According to DFT (PBEsol), triclinic Pd$_5$Se (space group P$\bar{1}$) has a θ$_D$ from elastic constants of 266.8 K.
At the DFT (PBEsol) level, a Cs-for-Rb substitution (Cs$_{\mathrm{Rb}}$) in tetragonal RbLiTe (space group P4/nmm) (substitution level 1/16) shows an energy of substitution of -0.02 eV.